C-type lanthanum sesquioxide, W_La defect, on the 24d site with 6 O neighbours at a mean 2.45 Å by r²SCAN (remark: the spin is unsure) => on-site magnetic moment of W in the 0 charge state, integrated over the PAW sphere 0.68 μ_B, on-site magnetic moment of W in the -1 charge state, integrated over the PAW sphere 1.41 μ_B
HfSiO4 in I41/amd, W on Hf's site by r²SCAN (remark: the spin is unsure) => on-site magnetic moment of W in the -1 charge state, integrated over the PAW sphere 2.58 μ_B
ordered Mg₀.₅Zn₀.₅O in Pmc2₁, W_Zn defect, an ordered alloy by r²SCAN (remark: the spin is unsure) => on-site magnetic moment of W in the +2 charge state, integrated over the PAW sphere 1.68 μ_B, on-site magnetic moment of W in the +1 charge state, integrated over the PAW sphere 2.06 μ_B, on-site magnetic moment of W in the 0 charge state, integrated over the PAW sphere 1.58 μ_B